Computed values

## polar o-phase (Pca21) ZrO2 (010) film with 6 layers of metal ions and vacuum on both sides, ε_biaxial = +3%, bare slab, polar axis ∥ [001]
r²SCAN+rVV10 results
remark: not checked against measurements; it may have no barrier to the lower form; only metastable
cation sublattice layer spacing L1–L2 (L1 at the surface, both faces averaged): 2.193 angstrom
cation sublattice layer spacing L2–L3 (L1 at the surface, both faces averaged): 2.663 angstrom
cation sublattice layer spacing L3–L4 (L1 at the surface, both faces averaged): 2.267 angstrom